Computed values

DFT (r2SCAN) predicts that YNi4B2 in P42/mnm has an energy width ΔE of the hyperbolic window of 0.00 eV and a mean ε2 over 800–2500 nm (interband only, no Drude term) of 44.

r²SCAN+rVV10 gives Na2TlNbBr8 in P-1 an energy above the hull (EAH) of 78 meV per atom, a cohesive energy (E_coh) of 3.13 eV/atom, a ρ of 4.59 g cm⁻³ and a heat of formation with spin-orbit effects included of -1.181 eV/atom.

r²SCAN+U+rVV10 predicts that GdCrBr6 in C2 has an in-plane electron mass of 4.7 m0, an electron density-of-states effective mass of 3.0 m0, a Nc at room temperature of 1.3e+20 cm^-3, an energy separation to the next conduction band of the same spin of 0.08 eV, an E_CBM(opposite spin) − E_CBM of 1.36 eV and a hole effective mass mp* of 2.6 m0.

DFT (r2SCAN) gives BaIrCu2 in R3m a CIELAB lightness of 76, a CIELAB a* of -2, a CIELAB yellow-blue coordinate b* of -1 and a chroma in the CIE L*a*b* colour space of 2.

DFT (r2SCAN) gives Ca3Pd8Bi in R3m a CIELAB lightness of 79, a CIELAB a* of 1, a CIELAB yellow-blue coordinate b* of 4 and a chroma in the CIE L*a*b* colour space of 4.

r²SCAN+rVV10 gives LaYGeSe in R3m a reflectance at 450 nm of 33 %, a reflectance at 550 nm of 31 %, a reflectance at 633 nm of 34 % and a reflectance at 650 nm of 35 %.

r²SCAN+U gives Ti3VO8 in C222 an E_form of -2.98 eV/atom.

r²SCAN+rVV10 gives Cs2Pa2USe6 in C2/m an electric field gradient Vzz at Cs of -10.8 ×10²¹ V/m², a ηQ(Cs) of 0.01, a modulus of the cesium nuclear quadrupole coupling e²Qq/h of 0.894 MHz and a highest-frequency Cs NQR line of 0.192 MHz.

hybrid DFT (HSE06) predicts that C6H4F8N2P4 in P-1 has a calculated minimum direct energy gap of 5.20 eV and a calculated fundamental gap including spin–orbit effects of 5.15 eV.

r²SCAN+U predicts that MgMn4Si8O22 in P1 has an energy above the hull (EAH) of 56 meV per atom and a ρ of 3.32 g cm⁻³.

DFT (r2SCAN) gives Au3Sb2 in C2/c an interband contribution to ε2 at 3 eV of 13 and an interband contribution to ε2 at 5 eV of 6.6.

DFT (r2SCAN) gives NiAl2 in I4/mmm an interband contribution to ε2 at 0.5 eV of 37, an interband contribution to ε2 at 0.75 eV of 23, an interband contribution to ε2 at 1 eV of 10, an interband contribution to ε2 at 1.25 eV of 11, an interband contribution to ε2 at 1.5 eV of 11 and an interband contribution to ε2 at 2 eV of 11.

DFT (r2SCAN) gives Mg2ZrZn in Pmma a resistivity × MFP, worst axis of 30.8 ×10⁻¹⁶ Ω m².

hybrid DFT (HSE06) predicts that Cs2SiB4O9 in C2 has a calculated VBM–CBM gap of 6.44 eV.

DFT (r2SCAN) gives Gd3Mg3CuGa2 in P-62m a Drude plasma frequency of 2.33 eV, an rms Fermi velocity ⟨v_F²⟩^(1/2) of 3.50 ×10⁵ m/s, a bulk resistivity × electron mean free path of 37.8 ×10⁻¹⁶ Ω m², a smallest principal plasma frequency of 1.48 eV, a largest principal plasma frequency of 3.45 eV and a resistivity–mean free path product along the best axis of 18.6 ×10⁻¹⁶ Ω m².

DFT (r2SCAN) predicts that Ca3Ce2ZrN6 in C2/m has a N 2p electron count per atom (filled states) of 4.2 and an occupied N 2p band centre relative to the VBM of -1.39 eV.